compound & space group & functional & remark & mean electron mass [m_e] \\
\hline
Ag$_{3}$AlGa$_{2}$O$_{6}$ & C2/m, no. 12 & HSE06 & - & 0.27 \\
BeMgSn$_{2}$As$_{4}$ & I$\bar{4}$2m, no. 121 & HSE06 & doubtful & 0.14 \\
Si2SeS3 & P21 & rVV10 & doubtful & 0.72 \\
Sc$_{2}$AlGaN$_{4}$ & C2/m, no. 12 & vdW-DF3-opt2 & doubtful & 0.46 \\
Mg$_{3}$Zn$_{3}$S$_{2}$Se$_{2}$Te$_{2}$ & P1, no. 1 & r²SCAN+D3(BJ) & - & 0.19 \\
CAsO3 & R-3m & rVV10 & - & 0.32 \\
BaYS$_{2}$F & P4/mmm, no. 123 & PBEsol & - & 0.35 \\
TiCoBi & F-43m & LDA & - & 2.03 \\
LiAgAl$_{2}$Se$_{4}$ & I$\bar{4}$, no. 82 & PBEsol & - & 0.18 \\
Cs$_{2}$AuI & P4/mmm, no. 123 & r2SCAN & - & 0.46 \\
Sn2NiF6 & P-3 & rVV10+SOC & - & 2.71 \\
Mg$_{2}$SiGeN$_{4}$ & Pc, no. 7 & LMBJ & - & 0.36 \\
In$_{3}$Ga$_{2}$N$_{5}$ & R3m, no. 160 & r2SCAN & doubtful: the gap is so narrow that the bands may be inverted & 0.05 \\
Zn2Hg2SSe2Te & Pmm2 & TASK & - & 0.10 \\
MgLaLuSiO$_{6}$ & R3, no. 146 & r²SCAN+D3(BJ)-ATM & - & 2.71 \\
NaLiBe$_{2}$As$_{2}$ & P$\bar{3}$m1, no. 164 & PBEsol & - & 0.37 \\